Computed values

isolated neutral Na–Cl atom pair, lowest electronic state found, relative to the separated-atom limit by scalar-relativistic r2SCAN (remark: not checked against measurements) => interaction potential at an internuclear distance of 1.5 Å 5.381 eV, interaction potential at an internuclear distance of 1.6 Å 2.164 eV, interaction potential at an internuclear distance of 1.8 Å -1.693 eV, interaction potential at an internuclear distance of 2 Å -3.426 eV
amorphous Ga-Zn oxide (Ga:Zn = 2:1), Zn atom (bonded to 4 O and 1 H; to 4 O without the defect; 1.92 Å from the defect) at interstitial H (charge -1; as H on metal; nearest metals Zn at 1.7 Å, Zn at 1.8 Å, Zn at 1.9 Å, Ga at 3.1 Å and Ga at 3.5 Å) by DFT (r2SCAN) (remark: not checked against measurements; a learned potential made the glass; usually not the lowest form at this charge; includes a lasting rearrangement of the glass; without the cell's charged background, about 0.2 eV higher per unit of positive charge; with the core hole its sign may differ) => initial-state Zn 1s binding energy relative to the average for zinc in the defect-free film 0.19 eV, initial-state contribution to the Zn 1s binding energy shift, referenced to the same atom with no defect present 0.21 eV
amorphous multicomponent oxide with In, Ga and Zn cations in a mole ratio of 2:1:3, O atom (bonded to 2 In, 1 Ga and 1 Zn; 3.63 Å from the defect) at an O vacancy holding one H (charge -1; as H on metal; the missing O was bonded to 2 In and 2 Zn; nearest metals Zn at 1.9 Å, In at 1.9 Å, Zn at 2.3 Å, In at 2.6 Å and Zn at 3.7 Å) by DFT (r2SCAN) (remark: such values missed their lab check; a learned potential made the glass; it may ionize in a larger cell; metals trap two of the electrons, and in HSE06 such forms are almost never as stable as charge +1; the sign means little, as η is near 1) => ¹⁷O quadrupolar coupling constant C_Q -1.88 MHz, asymmetry η_Q of the quadrupole coupling tensor 1
the reaction CH3* → CH2* + H* on Ni(111) by optB88-vdW//rev-vdW-DF2 (remark: not checked against measurements) => energy of reaction with all species adsorbed separately 0.07 eV
OH-terminated amorphous SiO2 (4.1 OH nm⁻²), etch step (*O)3SiF + PF5(g) → (*O)2SiF2 + *OPF4 (PF5 breaking the Si-O back bond), central Si with r(Si–F) = 1.56 Å and r(Si–O) = 1.61, 1.62, 1.63 Å before reaction, scissile bond 1.61 Å, A_cell = 1.45 nm² by r2SCAN+rVV10 (remark: one patch of a glass that a learned potential made; one site of one small amorphous model; the surface is metastable, as it has a lower form) => Si-F distance at the transition state (a bond that the reaction forms) 1.78 Å, O-P distance at the transition state (a bond that the reaction forms) 1.86 Å, scissile F–P bond length in the transition structure 1.84 Å, scissile Si–O bond length in the transition structure 1.79 Å
titanium(III) nitride in Fm-3m, no. 225, freestanding 0.64 nm thick membrane with (100) surface orientation, made, 3 layers of atoms, upper face decorated with ordered nitrogen adatoms (5.6 nm⁻²), J ∥ [011], T = 300 K, decomposed by projected weight in spheres around the atoms by DFT (r2SCAN) (remark: the adsorbed layer is unstable against desorbing as molecules) => relative contribution of adsorbed nitrogen to the ballistic conductance 1.6 %, proportion of the total ballistic conductance G_bal on the Ti and N atoms of plane 1 from the top 21.4 %, proportion of the total ballistic conductance G_bal on the Ti and N atoms of plane 2 from the top 40.5 %, proportion of the total ballistic conductance G_bal on the Ti and N atoms of plane 3 from the top 36.5 %
Sn–O cleavage reaction Sn(OH)3–OSi(OH)3 + H2O2 in water (tin silicate cluster model, O–O bond unbroken), 3 additional explicit water molecules, 1 M etchant, pathway in which the metal first binds the incoming group by r2SCAN-D4/SMD//B3LYP-D4 (remark: this method missed its lab check; includes the metal's uptake of water; the metal may hold too few waters; forms with a further bridge, which can be much lower, were left out) => free energy of the pre-reaction complex with respect to the isolated reactants at 25 °C -53.3 kJ/mol, G(TS1) − G(separated reactants) for Sn–O formation at 25 °C -24.1 kJ/mol, relative Gibbs energy of intermediate 1 (bond intact, new group other than H2O on the metal center, 25 °C, separated reactants = 0) -41.1 kJ/mol, Gibbs energy ΔG at 25 °C of transition state 2 (2 hydrogen transfers) referenced to infinitely separated reactants -26.0 kJ/mol, G_rel of intermediate 2 after coordination of a new non-water ligand to the metal and before bond cleavage (25 °C, reference: separated reactants) -29.1 kJ/mol, ΔG(TS3, Sn–O cleavage) vs. separated reactants at 25 °C -6.3 kJ/mol
amorphous In2O3, In atom (bonded to 5 O; 3.97 Å from the defect) at an O vacancy holding one H (charge +1; as H on metal; the missing O was bonded to 3 In; nearest metals In at 2.1 Å, In at 2.3 Å, In at 3.1 Å, In at 3.7 Å and In at 3.9 Å) by HSE06 on r2SCAN geometries (remark: such values missed their lab check, which had only other elements; a learned potential made the glass; includes a lasting rearrangement of the glass) => quadrupole coupling constant C_Q of ¹¹⁵In 302 MHz
N at the coincidence interface of Rh(111) with bcc Ta(110), one solute atom per 0.75 nm², matched at 6:5 surface cells, rotated by 19.5°, Ta strained by -0.4% and -2.4% by RPBE (remark: the same calculation in r2SCAN missed its lab check; an idealized interface, with no sites tried inside the Ta; the conductor would break within itself first) => solute-induced change in the work of separation per solute atom in the Rice-Wang model, solute on the Rh side after fracture (negative = embrittling) 1.13 eV
α-AlF3(01-12) with one added AlF3 unit, reaction Al* + 3 F* + 2 Zn(C2H5)2(g) → AlF(C2H5)2(g) + 2 ZnF(C2H5)(g) at the added Al atom (originally bonded to 5 F), 1.92 nm² cell by rev-vdW-DF2//r2SCAN+rVV10 (remark: r2SCAN+rVV10 missed its lab check on which materials etch) => energy change of the overall reaction per etched atom 4.13 eV
wurtzite cadmium(II) selenide, substitutional Cu impurity at the Cd site, Δμ_i = 0 for all elements, relative to the elemental phases by hybrid DFT (HSE06) (remark: not checked against measurements) => E_form (E_F at midgap) 1.56 eV, most stable charge state with the Fermi level at midgap -1 e, formation energy at the VBM for charge state 0 1.70 eV, formation energy at the VBM for charge state -1 2.35 eV
adsorbate-free MgO(100), reaction MgCl2(NH3)2* + 2 H* (on O) → Mg vacancy holding 2 H + MgCl2(NH3)2(g) at a top Mg atom (originally bonded to 5 O), surface area of 1.41 nm² per cell by rev-vdW-DF2//r2SCAN+rVV10 (remark: not checked against measurements; a state may be metastable) => energy change on desorption of the etch product 2.09 eV
dissociative attachment process e + C2F5COF → F⁻ + CF3CFCFO in the gas phase, parent molecule: pentafluoropropionyl fluoride by ωB97M-V//ωB97X-D3(BJ) (remark: not checked against measurements) => thermochemical reaction threshold ΔE(0 K) 1.25 eV
O-vacancy defect near the interface of an amorphous Al2O3 film on amorphous SiO2, 0.5 Å into the amorphous SiO2 from interface 1, total charge +1, reaction: H in the O vacancy → the vacancy + H on a nearby anion by DFT (r2SCAN) (remark: one path at one site in one model; more than one step, with one saddle converged; not checked against measurements) => forward barrier height 1.96 eV
O-vacancy defect near the interface of an amorphous HfO2 film on amorphous InGa3Zn2O8, 0.7 Å into the amorphous InGa3Zn2O8 from interface 1, total charge 0, reaction: the O vacancy + H2 → 2 H on its cations by HISS + transition-state theory with a kT/h prefactor (remark: one path at one site in one model; an end point may not be fully relaxed; may include a change elsewhere in the stack; the products have a lower arrangement; not checked against measurements) => log10 k_−1 (k_−1 in s⁻¹, reverse step, ZPE-corrected) at 125 °C 7.5, log10 k_−1 (k_−1 in s⁻¹, reverse step, ZPE-corrected) at 400 °C 9.9
gaseous HgCl2, from the crystal with space group Pnma, 4 formula units per primitive cell by rev-vdW-DF2 => dipole moment 0.00 D, lowest harmonic vibrational wavenumber 96 cm-1, average length of the Hg–Cl bonds 2.280 Å
amorphous phase of AlN, one He atom, at the bottleneck of one cell, in a ring of 4 Al and 4 N atoms, centered 1.26 Å from the nearest atom of the unperturbed glass, shortest contact He–Al 2.00 Å by r2SCAN+rVV10 (remark: a learned potential made the glass; bonds of the glass change) => jump length across the barrier 5.1 Å, Δr_max of the glass atoms (initial to final state of the jump) 0.7 Å, saddle-point energy of that single hop relative to its higher-energy endpoint (lower-precision settings) 1.31 eV, saddle-point energy of that single hop relative to its lower-energy endpoint (lower-precision settings) 1.88 eV
a shorted capacitor of wurtzite AlN (0001) between Pt(111) electrodes, 6 cation planes thick, fcc Pt strained to fit the film, abrupt single-domain model by r2SCAN+rVV10 (remark: not checked against measurements; the film is so thin that its interfaces distort its middle; an electrode reconstructed) => out-of-plane polarisation at the film centre normalised to the bulk value 100 %
reaction MoH2Cp2* → MoH2(Cp)* + (Cp)* on Mo/N-terminated β-Mo2N(001) by harmonic transition-state theory on rev-vdW-DF2 (remark: this method missed its lab check on barriers; it probably has a faster way to split) => log10(k_1/s⁻¹), forward step, T = 200 °C 12.0, log10(k_1/s⁻¹), forward step, T = 300 °C 12.2, log10(k_1/s⁻¹), forward step, T = 400 °C 12.4, log10 of the reverse rate coefficient in s⁻¹ per surface site at 300 °C, for unit coverages of the reacting species 8.4, log10 of the reactive sticking coefficient at 300 °C 0.0
hydrogen interstitial (H_i) in a-In-Ga-Zn-O with In:Ga:Zn = 10:1:1, q = -1, hydroxyl site: O coordinated by In (2.08 Å), In (2.12 Å), next O 1.61 Å away from H by DFT (r2SCAN) (remark: a learned potential made the glass; this method's wavenumbers just missed their lab check) => harmonic O-H stretching frequency 2830 cm-1, r(O–H) 1.008 Å, Bader net charge on hydrogen 0.62 e
D019 Ir3Mo, r2SCAN-relaxed structure by r2SCAN with spin–orbit coupling => average Fermi velocity 5.26 ×10⁵ m/s
freestanding (111)-oriented HfO2 thin film 5 cation layers thick, cut from the ferroelectric orthorhombic Pca2_1 phase, polarization axis c, lattice free to relax in plane, areas based on the as-cleaved geometry, adsorbate-free by r2SCAN+rVV10 (remark: not checked against measurements) => avg. cation Bader charge, cation layer no. 1 from positive polar face 2.63 e, avg. cation Bader charge, cation layer no. 2 from positive polar face 2.66 e, avg. cation Bader charge, cation layer no. 3 from positive polar face 2.66 e, avg. cation Bader charge, cation layer no. 4 from positive polar face 2.66 e, avg. cation Bader charge, cation layer no. 5 from positive polar face 2.64 e
single F-for-O substitution in a low-density model of amorphous InGaZnO4 at 5.53 g/cm³, Fermi energy at the conduction band edge, ½F2 and ½O2 reference states, O site formerly bound to Ga (1.86 Å), Zn (1.96 Å), In (2.11 Å) by hybrid DFT (HSE06) (remark: a learned potential made the glass; not checked against measurements; one site in one model) => ΔE_f (charge +1) -0.83 eV
CH3CHOH adsorbed on Cu(111) by rev-vdW-DF2 (remark: this method missed its lab check) => formation energy relative to CH4(g), H2O(g) and H2(g) 2.29 eV
layered hexagonal (held flat) AlN with Y on 16.7% of the cation sites, clamped to the wurtzite phase's (0001) plane at +1% biaxial strain, one quasi-random Al40Y8N48 cell by HSE06 on r2SCAN+rVV10 geometries (remark: not checked against measurements) => valence band maximum relative to that of the wurtzite film, aligned at the anions 1.23 eV, anion-aligned CBM shift from the wurtzite film -0.15 eV
Si2CN4 in Aea2, H on N's site, on the 8b site with 1 C neighbours at a mean 1.21 Å by DFT (r2SCAN) => Bader charge of the H atom in charge state +2 0.38 e, Bader charge of the H atom in charge state 0 -0.70 e, Bader charge of the H atom in charge state -2 0.03 e
a-InGaO (In:Ga = 3:1), O atom (bonded to 3 In and 1 Ga; 2.82 Å from the defect) at interstitial H (charge -1; as a hydroxyl; nearest metals In at 2.5 Å, In at 2.5 Å, In at 2.8 Å, In at 3.0 Å and In at 3.1 Å) by DFT (r2SCAN) (remark: such values missed their lab check; a learned potential made the glass; it may ionize in a larger cell; metals trap two of the electrons, and in HSE06 such forms are almost never as stable as charge +1; includes a lasting rearrangement of the glass) => ¹⁷O quadrupolar coupling constant C_Q -2.70 MHz, asymmetry η_Q of the quadrupole coupling tensor 0.69
monoclinic gallium sesquioxide, migration of the Mg interstitial, path: the lowest for long-range travel along one line, charge +2 by hybrid DFT (HSE06) (remark: a rival form or path lies close; not checked against measurements) => migration volume (positive if pressure raises the barrier) -2.5 Å^3, dE_m/dε for in-plane biaxial strain, (001) plane (ε > 0 in tension) -1 meV/%, strain coefficient of the migration energy under uniaxial tension along [100] -4 meV/%
m-zirconium(IV) oxide, substitutional Cl impurity at the O site, charge +2, spin 1/2, on the O site with 3 Zr at a mean 2.09 Å, about C1 symmetry, nucleus: O with 3 Zr at 2.05 to 2.18 Å, 2.62 Å from the atom with the most spin by hybrid DFT (HSE06) (remark: this charge is never the stable one) => ¹⁷O A-tensor eigenvalue of smallest magnitude -1.07 MHz, principal component of A(¹⁷O) with the second-largest magnitude -1.48 MHz, principal component of A(¹⁷O) with the largest absolute value -32.1 MHz, A_iso^core(¹⁷O) 8.65 MHz
Au_S defect in a free-standing 1T-HfS2 monolayer by rev-vdW-DF2 => stable charge state at midgap Fermi level 1 e
AlN in the NaCl (B1) structure containing 33.3% magnesium and 16.7% vanadium on the metal sites, fully relaxed, single Al24Mg16V8N48 SQS by r2SCAN+rVV10 => effective CN of N 5.4, mean bond distance of N to its bonded neighbours 2.040 Å
F⁻ + PbF3⁺ ion-pair channel of gas-phase PbF4 under electron impact by PBE0-D3(BJ)//ωB97X-D3(BJ) (remark: not checked against measurements) => thermochemical reaction threshold ΔE(0 K) 10.58 eV